First-principles data

DFT (PBEsol) predicts that Al randomly substituted for Ni in trigonal Ni-Al compound Ni2Al3 (P-3m1, No. 164) (6.0 defects per 100 lattice sites, i.e. 15% of the Ni sublattice) has a closest Ni···Ni contact of 2.64 Å, a minimum interatomic distance r_min for Ni-Al pairs of 2.29 Å and a closest Al···Al contact of 2.48 Å.
DFT (PBEsol) predicts that antisite mixing between the sublattices of orthorhombic nickel silicide (NiSi) (Pnma, No. 62) (LRO parameter 0.50, ordered = 1, random = 0) (remark: the lattice partly rebuilt itself on relaxing; a cell changed shape, which a film might not allow) has a closest Ni···Ni contact of 2.34 Å, a minimum interatomic distance r_min for Ni-Si pairs of 2.14 Å and a closest Si···Si contact of 2.32 Å.